DFT results

La$_{2}$AsP (R-3m) by r2SCAN+rVV10 -> calculated band gap E$_{g}$ 0.00 eV
Y$_{2}$CrN$_{3}$ (Immm) by HSE -> calculated band gap E$_{g}$ 0.00 eV